DFT results

* TaFe2 [P63/mmc], dilute Te solute: r²SCAN (remark: it replaces Fe; with a chemical potential of -0.05 eV for the replaced atom) heat of solution ΔH_sol from the pure element 0.78 eV
* ω-Ti, single antimony impurity atom: r²SCAN (remark: it replaces Ti) heat of solution ΔH_sol from the pure element -1.22 eV, solution energy at the solubility limit 0.55 eV, solute misfit volume 2.4 Å³ per solute atom
* eta-AuSn4 [Ccce], single indium impurity atom: r²SCAN (remark: it replaces Sn; with a chemical potential of 0.0 eV for the replaced atom) heat of solution ΔH_sol from the pure element -0.30 eV
* Fe2P-type Pd2Si, single molybdenum impurity atom: r²SCAN (remark: it replaces Pd; with a chemical potential of -1.02 eV for the replaced atom) heat of solution ΔH_sol from the pure element 0.70 eV
* BCoMo [Pnma], single silver impurity atom: r²SCAN (remark: it replaces Mo; with a chemical potential of -0.58 eV for the replaced atom) heat of solution ΔH_sol from the pure element 2.94 eV
* Cu2GeTe3 [Imm2], single iridium impurity atom: r2SCAN+rVV10 (remark: it replaces Ge; with a chemical potential of -0.14 eV for the replaced atom) heat of solution ΔH_sol from the pure element 0.59 eV
* Tm6Cu16Al7 [Fm-3m], dilute Mn solute: r²SCAN (remark: it replaces Cu; with a chemical potential of -0.22 eV for the replaced atom) heat of solution ΔH_sol from the pure element 0.15 eV
* ORuZr3 [Cmcm], single gold impurity atom: r²SCAN (remark: it replaces Ru; with a chemical potential of -1.31 eV for the replaced atom) heat of solution ΔH_sol from the pure element -1.23 eV
* RhSi2Y2 [C2/m], single zirconium impurity atom: r²SCAN (remark: it replaces Y; with a chemical potential of -0.77 eV for the replaced atom) heat of solution ΔH_sol from the pure element -0.61 eV
* Ti2GeSi3 [C2221], dilute S solute: r²SCAN (remark: it replaces Ge; with a chemical potential of 0.0 eV for the replaced atom) heat of solution ΔH_sol from the pure element -0.49 eV
* CaGa4 [C2/m], single copper impurity atom: r²SCAN (remark: it replaces Ga; with a chemical potential of -0.17 eV for the replaced atom) heat of solution ΔH_sol from the pure element -0.33 eV
* hexagonal MoP, single tungsten impurity atom: r²SCAN (remark: it replaces Mo; with a chemical potential of -1.16 eV for the replaced atom) heat of solution ΔH_sol from the pure element -0.63 eV